Calculated properties

decomposition of surface-bound RhCl₂ to surface-bound RhCl and chlorine adatom on Rh(100) | rev-vdW-DF2 (remark: this method missed its lab check) | transition-state energy relative to the adsorbed reactant: 0.20 eV